At the DD-RSH-CAM level, interstitial W in Si2ON2 (space group Cmc21) (remark: a lower state may be missing; this method missed its lab check on levels) shows a zero phonon line (hole capture at charge +1) of 4.25 eV, a relaxation energy (hole capture at charge +1) of 2.04 eV, a mean phonon energy (hole capture at charge +1) of 54 meV, a lower bound on the Huang Rhys factor (hole capture at charge +1) of 38.1, a classical barrier to nonradiative capture (hole capture at charge +1) of 0.60 eV and an emission peak if radiative (hole capture at charge +1) of 2.21 eV.
At the r²SCAN with HSE06 band edges level, a cobalt atom occupying an aluminum lattice site in α-AlF3 (space group R-3c, no. 167) (remark: this method missed its lab check on levels) shows a zero phonon line (electron capture at charge 0) of 5.35 eV, a relaxation energy (electron capture at charge 0) of 1.41 eV, a mean phonon energy (electron capture at charge 0) of 85 meV, a lower bound on the Huang Rhys factor (electron capture at charge 0) of 16.6, a classical barrier to nonradiative capture (electron capture at charge 0) of 2.75 eV and an emission width at 300 K (electron capture at charge 0) of 0.85 eV.
According to r²SCAN+rVV10 with HSE06 band edges + a polaron self-interaction correction, O on N's site in h-BN (space group P63/mmc) (remark: this method missed its lab check on levels) has a zero phonon line (hole capture at charge 0) of 4.24 eV, a relaxation energy (hole capture at charge 0) of 1.58 eV, a mean phonon energy (hole capture at charge 0) of 97 meV, a lower bound on the Huang Rhys factor (hole capture at charge 0) of 16.4, a classical barrier to nonradiative capture (hole capture at charge 0) of 1.12 eV and an emission width at 300 K (hole capture at charge 0) of 0.94 eV.
At the DFT-HSE06 level, an interstitial tantalum atom in yttrium aluminum garnet (Al5O12Y3) (remark: a lower state may be missing; an unsure finite-size correction; this method missed its lab check on levels) shows a zero phonon line (electron capture at charge +5) of 3.34 eV, a relaxation energy (electron capture at charge +5) of 1.15 eV, a mean phonon energy (electron capture at charge +5) of 78 meV, a lower bound on the Huang Rhys factor (electron capture at charge +5) of 14.7, a classical barrier to nonradiative capture (electron capture at charge +5) of 1.05 eV and an emission peak if radiative (electron capture at charge +5) of 2.19 eV.
According to r²SCAN with HSE06 band edges, an interstitial boron atom in Si (remark: a lower state may be missing) has a zero phonon line (hole capture at charge -1) of 0.94 eV, a relaxation energy (hole capture at charge -1) of 0.20 eV, a mean phonon energy (hole capture at charge -1) of 34 meV, a lower bound on the Huang Rhys factor (hole capture at charge -1) of 6.0, a classical barrier to nonradiative capture (hole capture at charge -1) of 0.68 eV and an emission width at 300 K (hole capture at charge -1) of 0.26 eV.
According to DFT-HSE06, an interstitial ruthenium atom in cassiterite (O2Sn) (remark: a lower state may be missing; this method missed its lab check on levels) has a zero phonon line (hole capture at charge +2) of 1.74 eV, a relaxation energy (hole capture at charge +2) of 0.82 eV, a mean phonon energy (hole capture at charge +2) of 69 meV, a lower bound on the Huang Rhys factor (hole capture at charge +2) of 11.9, a classical barrier to nonradiative capture (hole capture at charge +2) of 0.26 eV and an emission peak if radiative (hole capture at charge +2) of 0.92 eV.
According to DD-RSH-CAM, Cd on Al's site in wurtzite AlN (space group P63mc) (remark: this method missed its lab check on levels) has a zero phonon line (electron capture at charge 0) of 4.81 eV, a relaxation energy (electron capture at charge 0) of 0.75 eV, a mean phonon energy (electron capture at charge 0) of 76 meV, a lower bound on the Huang Rhys factor (electron capture at charge 0) of 9.8, a classical barrier to nonradiative capture (electron capture at charge 0) of 5.54 eV and an emission peak if radiative (electron capture at charge 0) of 4.06 eV.
According to DFT-HSE06, B on As's site in In3AlAs4 (space group P-43m) (an ordered alloy) has a zero phonon line (electron capture at charge -1) of 0.60 eV, a relaxation energy (electron capture at charge -1) of 0.23 eV, a mean phonon energy (electron capture at charge -1) of 31 meV, a lower bound on the Huang Rhys factor (electron capture at charge -1) of 7.5, a classical barrier to nonradiative capture (electron capture at charge -1) of 0.15 eV and an emission peak if radiative (electron capture at charge -1) of 0.38 eV.
According to DFT-HSE06, a tantalum atom occupying a hafnium lattice site in ordered Hf0.5Zr0.5O2 (space group P2_1, no. 4) (ordered phase of the alloy) (remark: this method missed its lab check on levels) has a zero phonon line (hole capture at charge 0) of 4.68 eV, a relaxation energy (hole capture at charge 0) of 0.89 eV, a mean phonon energy (hole capture at charge 0) of 78 meV, a lower bound on the Huang Rhys factor (hole capture at charge 0) of 11.4, a classical barrier to nonradiative capture (hole capture at charge 0) of 4.05 eV and an emission peak if radiative (hole capture at charge 0) of 3.79 eV.
According to r²SCAN with HSE06 band edges, an interstitial silver atom in O2Zr (space group Pca2_1, no. 29) (remark: a lower state may be missing; the carriers may be the host's own) has a zero phonon line (hole capture at charge -1) of 4.02 eV, a relaxation energy (hole capture at charge -1) of 0.86 eV, a mean phonon energy (hole capture at charge -1) of 64 meV, a lower bound on the Huang Rhys factor (hole capture at charge -1) of 13.5, a classical barrier to nonradiative capture (hole capture at charge -1) of 2.92 eV and an emission width at 300 K (hole capture at charge -1) of 0.60 eV.
According to DD-RSH-CAM, a phosphorus atom occupying a nitrogen lattice site in β-N4Si3 (space group P6_3/m, no. 176) (6h lattice site, first shell of 3 Si atoms, mean neighbour separation 1.74 Å) has a zero phonon line (electron capture at charge +1) of 5.37 eV, a relaxation energy (electron capture at charge +1) of 1.17 eV, a mean phonon energy (electron capture at charge +1) of 65 meV, a lower bound on the Huang Rhys factor (electron capture at charge +1) of 17.9, a classical barrier to nonradiative capture (electron capture at charge +1) of 3.77 eV and an emission peak if radiative (electron capture at charge +1) of 4.20 eV.
At the DD-RSH-CAM level, a sulfur atom occupying an oxygen lattice site in α-quartz O2Si shows a zero phonon line (electron capture at charge +1) of 7.43 eV, a relaxation energy (electron capture at charge +1) of 1.15 eV, a mean phonon energy (electron capture at charge +1) of 92 meV, a lower bound on the Huang Rhys factor (electron capture at charge +1) of 12.5, a classical barrier to nonradiative capture (electron capture at charge +1) of 8.54 eV and an emission peak if radiative (electron capture at charge +1) of 6.28 eV.
At the DFT-HSE06 level, an interstitial molybdenum atom in anatase O2Ti (space group I4_1/amd, no. 141) (remark: a lower state may be missing; an unsure finite-size correction; this method missed its lab check on levels) shows a zero phonon line (hole capture at charge +5) of 1.85 eV, a relaxation energy (hole capture at charge +5) of 0.88 eV, a mean phonon energy (hole capture at charge +5) of 82 meV, a lower bound on the Huang Rhys factor (hole capture at charge +5) of 10.7, a classical barrier to nonradiative capture (hole capture at charge +5) of 0.26 eV and an emission peak if radiative (hole capture at charge +5) of 0.96 eV.
According to DD-RSH-CAM, a fluorine atom occupying a sulfur lattice site in 3R-MoS2 (at the 3a Wyckoff position with 3 Mo nearest neighbours, average distance 2.40 Å) (remark: this method missed its lab check on levels) has a zero phonon line (electron capture at charge +1) of 0.90 eV, a relaxation energy (electron capture at charge +1) of 0.29 eV, a mean phonon energy (electron capture at charge +1) of 16 meV, a lower bound on the Huang Rhys factor (electron capture at charge +1) of 18.4, a classical barrier to nonradiative capture (electron capture at charge +1) of 0.31 eV and an emission peak if radiative (electron capture at charge +1) of 0.61 eV.
At the r²SCAN with HSE06 band edges + a polaron self-interaction correction level, an indium atom occupying a tantalum lattice site in ferroelectric LiO3Ta (space group R3c, no. 161) shows a zero phonon line (electron capture at charge -1) of 4.03 eV, a relaxation energy (electron capture at charge -1) of 1.49 eV, a mean phonon energy (electron capture at charge -1) of 54 meV, a lower bound on the Huang Rhys factor (electron capture at charge -1) of 27.7, a classical barrier to nonradiative capture (electron capture at charge -1) of 1.09 eV and an emission width at 300 K (electron capture at charge -1) of 0.76 eV.
At the r²SCAN with HSE06 band edges level, interstitial Ni in zinc-blende ZnSe (space group F-43m) (remark: a lower state may be missing) shows a zero phonon line (hole capture at charge 0) of 1.36 eV, a relaxation energy (hole capture at charge 0) of 0.30 eV, a mean phonon energy (hole capture at charge 0) of 23 meV, a lower bound on the Huang Rhys factor (hole capture at charge 0) of 12.8, a classical barrier to nonradiative capture (hole capture at charge 0) of 0.95 eV and an emission width at 300 K (hole capture at charge 0) of 0.30 eV.
At the DFT-HSE06 level, an interstitial copper atom in ferroelectric orthorhombic HfO2 (remark: a lower state may be missing; the carriers may be the host's own; this method missed its lab check on levels) shows a zero phonon line (electron capture at charge +2) of 4.01 eV, a relaxation energy (electron capture at charge +2) of 1.29 eV, a mean phonon energy (electron capture at charge +2) of 68 meV, a lower bound on the Huang Rhys factor (electron capture at charge +2) of 19.1, a classical barrier to nonradiative capture (electron capture at charge +2) of 1.43 eV and an emission peak if radiative (electron capture at charge +2) of 2.72 eV.
At the r²SCAN with HSE06 band edges level, a molybdenum atom occupying an aluminum lattice site in ordered Ga0.125Al0.875N (space group Cm, no. 8) (atomically ordered alloy, substitution at the 4b Wyckoff site, 4 neighbouring N atoms, average site–N distance 1.89 Å) shows a zero phonon line (electron capture at charge +2) of 3.46 eV, a relaxation energy (electron capture at charge +2) of 0.63 eV, a mean phonon energy (electron capture at charge +2) of 92 meV, a lower bound on the Huang Rhys factor (electron capture at charge +2) of 6.8, a classical barrier to nonradiative capture (electron capture at charge +2) of 3.20 eV and an emission width at 300 K (electron capture at charge +2) of 0.58 eV.
At the r²SCAN with HSE06 band edges + a polaron self-interaction correction level, a fluorine atom occupying an oxygen lattice site in O6Pb2TiZr (space group R3m, no. 160) (9b site, 1 Ti and 1 Zr neighbors at an average distance of 2.05 Å) (remark: this method missed its lab check on levels) shows a zero phonon line (hole capture at charge 0) of 3.25 eV, a relaxation energy (hole capture at charge 0) of 0.80 eV, a mean phonon energy (hole capture at charge 0) of 80 meV, a classical barrier to nonradiative capture (hole capture at charge 0) of 1.88 eV and an emission width at 300 K (hole capture at charge 0) of 0.62 eV.
At the r²SCAN with HSE06 band edges level, a ruthenium atom occupying a titanium lattice site in cubic perovskite O3SrTi (remark: a charge may not be stable) shows a zero phonon line (hole capture at charge 0) of 2.21 eV, a relaxation energy (hole capture at charge 0) of 0.80 eV, a mean phonon energy (hole capture at charge 0) of 86 meV, a lower bound on the Huang Rhys factor (hole capture at charge 0) of 9.3, a classical barrier to nonradiative capture (hole capture at charge 0) of 0.62 eV and an emission width at 300 K (hole capture at charge 0) of 0.64 eV.
At the DFT-HSE06 level, an interstitial titanium atom in orthorhombic N5Ta3 (remark: a lower state may be missing; this method missed its lab check on levels) shows a zero phonon line (hole capture at charge +3) of 1.37 eV, a relaxation energy (hole capture at charge +3) of 0.75 eV, a mean phonon energy (hole capture at charge +3) of 53 meV, a lower bound on the Huang Rhys factor (hole capture at charge +3) of 14.2, a classical barrier to nonradiative capture (hole capture at charge +3) of 0.13 eV and an emission peak if radiative (hole capture at charge +3) of 0.62 eV.
At the DD-RSH-CAM level, a zinc atom occupying a gallium lattice site in GaN (remark: this method missed its lab check on levels) shows a zero phonon line (electron capture at charge 0) of 2.96 eV, a relaxation energy (electron capture at charge 0) of 0.63 eV, a mean phonon energy (electron capture at charge 0) of 53 meV, a lower bound on the Huang Rhys factor (electron capture at charge 0) of 11.8, a classical barrier to nonradiative capture (electron capture at charge 0) of 2.14 eV and an emission peak if radiative (electron capture at charge 0) of 2.33 eV.
At the DFT-HSE06 level, an interstitial tungsten atom in wurtzite CdSe (remark: a lower state may be missing; this method missed its lab check on levels) shows a zero phonon line (hole capture at charge +2) of 1.35 eV, a relaxation energy (hole capture at charge +2) of 0.66 eV, a mean phonon energy (hole capture at charge +2) of 15 meV, a lower bound on the Huang Rhys factor (hole capture at charge +2) of 44.5, a classical barrier to nonradiative capture (hole capture at charge +2) of 0.18 eV and an emission peak if radiative (hole capture at charge +2) of 0.69 eV.
According to DFT-HSE06, an interstitial phosphorus atom in γ-InSe (remark: a lower state may be missing; this method missed its lab check on levels) has a zero phonon line (hole capture at charge -1) of 0.70 eV.
According to r²SCAN with HSE06 band edges + a polaron self-interaction correction, an interstitial magnesium atom in trigonal LiNbO3 (remark: a lower state may be missing; the guest may have taken a host atom's site) has a zero phonon line (hole capture at charge +1) of 4.41 eV, a relaxation energy (hole capture at charge +1) of 0.59 eV, a mean phonon energy (hole capture at charge +1) of 81 meV, a lower bound on the Huang Rhys factor (hole capture at charge +1) of 7.3, a classical barrier to nonradiative capture (hole capture at charge +1) of 6.14 eV and an emission width at 300 K (hole capture at charge +1) of 0.54 eV.
According to r²SCAN with HSE06 band edges, H on C's site in B4C (space group Cm) (on the 2a site with 4 B neighbours at a mean 1.56 Å) (remark: this method missed its lab check on levels) has a zero phonon line (electron capture at charge 0) of 2.69 eV, a relaxation energy (electron capture at charge 0) of 0.54 eV, a mean phonon energy (electron capture at charge 0) of 86 meV, a lower bound on the Huang Rhys factor (electron capture at charge 0) of 6.3, a classical barrier to nonradiative capture (electron capture at charge 0) of 2.12 eV and an emission width at 300 K (electron capture at charge 0) of 0.53 eV.
At the DFT-HSE06 level, an arsenic atom occupying a boron lattice site in zinc-blende BP shows a zero phonon line (hole capture at charge +1) of 1.00 eV, a relaxation energy (hole capture at charge +1) of 0.11 eV, a mean phonon energy (hole capture at charge +1) of 61 meV, a lower bound on the Huang Rhys factor (hole capture at charge +1) of 1.8, a classical barrier to nonradiative capture (hole capture at charge +1) of 1.85 eV and an emission peak if radiative (hole capture at charge +1) of 0.90 eV.
According to DD-RSH-CAM, a nickel atom occupying a germanium lattice site in ordered Ge0.25Si0.75 (space group P-4m2, no. 115) (ordered phase of the alloy) (remark: this method missed its lab check on levels) has a zero phonon line (electron capture at charge 0) of 0.49 eV, a relaxation energy (electron capture at charge 0) of 0.14 eV, a mean phonon energy (electron capture at charge 0) of 30 meV, a lower bound on the Huang Rhys factor (electron capture at charge 0) of 4.8, a classical barrier to nonradiative capture (electron capture at charge 0) of 0.20 eV and an emission peak if radiative (electron capture at charge 0) of 0.34 eV.
According to r²SCAN+rVV10 with HSE06 band edges, interstitial Ta in trigonal Te (space group P3121) (remark: an unsure finite-size correction; a lower state may be missing; a charge may not be stable; this method missed its lab check on levels) has a zero phonon line (hole capture at charge +1) of 0.40 eV, a relaxation energy (hole capture at charge +1) of 0.11 eV, a mean phonon energy (hole capture at charge +1) of 12 meV, a lower bound on the Huang Rhys factor (hole capture at charge +1) of 9.2, a classical barrier to nonradiative capture (hole capture at charge +1) of 0.20 eV and an emission width at 300 K (hole capture at charge +1) of 0.18 eV.
According to r²SCAN+rVV10 with HSE06 band edges, a magnesium atom occupying a molybdenum lattice site in 2H-MoSe2 has a zero phonon line (hole capture at charge -2) of 0.99 eV, a relaxation energy (hole capture at charge -2) of 0.06 eV and an emission width at 300 K (hole capture at charge -2) of 0.13 eV.
According to r²SCAN with HSE06 band edges, interstitial Fe in ZnInGaO4 (space group R3m) (remark: a lower state may be missing; the guest may have taken a host atom's site; an unsure finite-size correction) has a zero phonon line (hole capture at charge +2) of 2.16 eV, a relaxation energy (hole capture at charge +2) of 1.45 eV and an emission width at 300 K (hole capture at charge +2) of 0.69 eV.
According to DD-RSH-CAM, a calcium atom occupying an aluminum lattice site in corundum (Al2O3) (remark: a lower state may be missing; a charge may not be stable; this method missed its lab check on levels) has a zero phonon line (electron capture at charge 0) of 7.80 eV, a relaxation energy (electron capture at charge 0) of 1.91 eV, a mean phonon energy (electron capture at charge 0) of 89 meV, a lower bound on the Huang Rhys factor (electron capture at charge 0) of 21.4, a classical barrier to nonradiative capture (electron capture at charge 0) of 4.54 eV and an emission peak if radiative (electron capture at charge 0) of 5.89 eV.